Computed values

alpha-Al$_2$O$_3$, Zr incorporated on the Al sublattice adjacent to La incorporated on the Al sublattice, charge +1 by r²SCAN (remark: such values missed their lab check) -> initial-state contribution to the O 1s XPS binding-energy shift from the pristine crystal, averaged over 3 atoms 1.6 Å from the defect centre 0.33 eV, initial-state contribution to the O 1s XPS binding-energy shift from the pristine crystal, averaged over 3 atoms 2.8 Å from the defect centre -0.03 eV, initial-state contribution to the O 1s XPS binding-energy shift from the pristine crystal, averaged over 3 atoms 3.1 Å from the defect centre 0.67 eV, initial-state contribution to the O 1s XPS binding-energy shift from the pristine crystal, averaged over 3 atoms 4.2 Å from the defect centre 0.63 eV, initial-state contribution to the O 1s XPS binding-energy shift from the pristine crystal, averaged over 2 atoms 5.7 Å from the defect centre 0.48 eV